Calculated properties

W [Im-3m], kink in the step along [1-11] on the (110) surface, unreconstructed, from the vicinal (15 10 -3) surface with kinks 10.0 Å apart and terraces 8.8 Å wide by PBEsol → lowering of the kink energy by relaxation 46 meV, number of missing neighbours per kink (within 3.28 Å, beyond the straight step's) 0.67